r2SCAN gives monoclinic ordered AgCuCdSn0.5Ge0.5Se4 in #5 (remark: doubtful: so small a gap may close between the k-points) a theoretical band gap of 0.0 eV.